Crystal & Space group & System & Method & Density of states within about 0.4 eV of the Fermi energy [states/eV per atom] \\
\hline
Cu1 Ga1 Pt2 & I4/mmm & neutral Pt vacancy, 32 atoms/cell & r2SCAN & 0.263 \\